Simulation summary

Formula & Case & Functional & Remark & log10(s$_r$) at 300 °C, with s$_r$ the reactive sticking coefficient without blocking by the layer \\
\hline
surface reaction CH$_3$OH_ads → CH$_3$O_ads + H_ads on Mo(110) with 6.2 × 10¹⁴ cm⁻² of preadsorbed I & 1.12 nm² cell & harmonic transition-state theory on r²SCAN+rVV10//rev-vdW-DF2 & the same calculation in rev-vdW-DF2 missed its lab check on clean surfaces' barriers; any barrier to entering the layer is left out & -0.7 \\
the reaction CH3OH* → CH3O* + H* on Ru(10-15) precovered with 2.2 tmm per nm² & 1.35 nm² cell, tmm: trimethylenemethane & harmonic transition-state theory on r²SCAN+rVV10//rev-vdW-DF2 & the same calculation in rev-vdW-DF2 missed its lab check on clean surfaces' barriers; the layer has a lower arrangement that the search missed; counts from the reactant's rearranged layer; the top may be too high, as its layer is in a higher form than the reactant's; the search may have missed a lower arrangement of the layer; any barrier to entering the layer is left out & 0.0 \\
elementary step CH$_3$CH$_2$I* → CH$_2$CH$_2$I* + H* on PF$_3$-covered Ir(111) with 2.9 preadsorbed PF$_3$ per nm² & 1.03 nm² cell & harmonic transition-state theory on rev-vdW-DF2 & this method missed its lab check on clean surfaces' barriers; any barrier to entering the layer is left out & -2.2 \\
HCOOH* → HCOO* + H* on EtCp-precovered Rh(111) (1.9 EtCp/nm²) & 1.57 nm² cell & harmonic transition-state theory on r²SCAN+rVV10//rev-vdW-DF2 & the same calculation in rev-vdW-DF2 missed its lab check on clean surfaces' barriers; any barrier to entering the layer is left out; the slab's lower magnetic state isn't used & 0.0 \\